Computed values

Hg3STe2 in Cmc21, (010) surface, 11.5 Å film by r2SCAN → ionisation energy 5.32 eV
AgAuIn6Ni4 in P2/m, V_Ni[0] (site 2 of 4), 36-atom supercell by BEEF-vdW → density of states N(E) averaged over approximately EF ± 0.4 eV 0.475 states/eV per atom
AlGeTe3 in Cmc21 by HSE06 → computed VBM–CBM gap 0.00 eV
Bi2Ge2O7 in C2/m by M06 → computed VBM–CBM gap 3.82 eV
BaPt3Cu2 in P6/mmm, La substituting for Ba, 1 in 6 by HSE06 → substitution energy -1.27 eV
stannite-type CZTS, Hf_Zn, 1 of 4 replaced by r2SCAN → computed energy of the lowest unoccupied state relative to the highest occupied state 0.000 eV
InNi2Zr2 (110) surface in Cmmm, 11.3 Å thin film by HSE06 → computed VBM–CBM gap 0.00 eV
AlCoRhZn in F-43m, V_Zn[0], 32-atom supercell by r2SCAN → mean outward displacement of first-shell atoms from the defect site -0.038 Å, maximum host-atom displacement Δr_max 0.063 Å
Hf2TaRu in P4/mmm, (110) surface, 11.3 Å film by MS1 → electron work function 4.19 eV
CsPtF6 in R-3m, (11-20) surface, 8.0 Å film by PBEsol → electron work function 7.85 eV
Ag6Al6La in C2/m, V_Ag[0] (site 1 of 3), 26-atom supercell by PBEsol → density of states N(E) averaged over approximately EF ± 0.4 eV 0.323 states/eV per atom
ordered Ba1.5Sr1.5Sn0.5Ge0.5O in R-3m by PBEsol → K0 45 GPa
BeS2Zn (100) surface in Pna21, 6.2 Å thin film by HSE06 → computed VBM–CBM gap 4.31 eV
ilmenite-type LiNbO3 in R-3, Ir substituting for Nb, 1 in 8 by r2SCAN → M_tot per cell 2 μB
Rh7Ni in Fm-3m, neutral Ni vacancy, 32-atom cell, Ni-rich by PBEsol → formation energy E_f 1.88 eV
Pt4Si in P4/nmm by BLYP (remark: doubtful: it includes the strain energy of another functional's geometry) → formation energy from the elements -0.30 eV per atom
BC4NbZr5 in C2/m by MACE-MPA-0 (machine-learned potential) → formation energy from the elements -0.73 eV per atom
Nb2RuTa2 in I4/mmm by PBEsol → density of states N(E) averaged over approximately EF ± 0.4 eV 0.637 states/eV per atom
Au5Pd5Sc2 in C2/m, V_Au[0] (next to 2 Au, 8 Pd and 2 Sc), 36-atom supercell by r2SCAN+SOC → density of states N(E) averaged over approximately EF ± 0.4 eV 0.322 states/eV per atom
HfZrCoAs in P21/m by PET-OMat-S (machine-learned potential) → formation energy from the elements -0.79 eV per atom
Au5Sn2Sb2 in C2/m, (010) surface, 8.9 Å film by HSE06 (remark: doubtful: it includes the strain energy of another functional's geometry) → specific surface energy 0.41 J m⁻²
alpha′-CoFe by optPBE-vdW → density of states N(E) averaged over approximately EF ± 0.4 eV 0.913 states/eV per atom, spin polarization near the Fermi level -67.48 %, largest local spin magnetic moment μ_spin 2.670 μB; vs measured: ordered moment 2.8 μB (for Fe, ordered alloy, approximate, neutron diffraction and magnetization)
PdSSn in Pca21 by PBEsol (remark: without LO-TO splitting) → highest Γ-point phonon frequency 314 1/cm
CSe3Ta3, Se_C[0] in a sheet, 28-atom cell, μi = μi(pure element) by PBEsol → formation energy E_f 2.96 eV
C8Ta7V in P-1, B_C (site 4 of 4), 1 of 16 replaced by PET-MAD-S 1.6 (machine-learned potential) → substitution energy -0.12 eV
Pd12CuSb3 in P4/mmm, neutral Sb vacancy (site 1 of 2), 32-atom cell by r2SCAN+SOC → density of states N(E) averaged over approximately EF ± 0.4 eV 0.735 states/eV per atom
ordered Mo0.5W0.5Pt2 in Pmmn by HSE06 → density of states N(E) averaged over approximately EF ± 0.4 eV 0.423 states/eV per atom
tetragonal AgCs2F4 (001) surface, 14.4 Å thin film by r2SCAN+SOC (remark: doubtful: it includes the strain energy of another functional's geometry) → specific surface energy 0.14 J m⁻²
Cr5B2Ge in I4/mcm, neutral C interstitial, 32-atom cell, from the pure elements by rev-vdW-DF2 (remark: doubtful: it includes the strain energy of another functional's geometry) → formation energy E_f 1.71 eV
AlPd5Zn2 in I4/mmm by r2SCAN → density of states N(E) averaged over approximately EF ± 0.2 eV 0.273 states/eV per atom
GeSi13 in C2, V_Si[0] (site 5 of 7), Ge-rich case, periodic cell with 56 atoms by PET-OMat-S (machine-learned potential) → formation energy E_f 3.56 eV
B3 beryllium sulfide, Bi_S, 1 of 27 replaced by r2SCAN → M_tot per cell 1 μB, largest local spin magnetic moment μ_spin 0.184 μB